Simulation summary

Crystal  Space group  Functional  net magnetic moment μ [μ_B/atom]
SrBiO2I  #63  r2SCAN  0.00